CuAlTe2 in I-42d, Mg on Al's site; r2SCAN+rVV10 with HSE06 band edges; (0/−) acceptor level above the valence band: 0.06 eV; (0/−) acceptor level below the conduction band: 2.21 eV
Sr₃ZnCoO₆ in C2/c, (001) surface, O-terminated, with Sr beneath, from the bulk band edges; HSE06; IP: 5.67 eV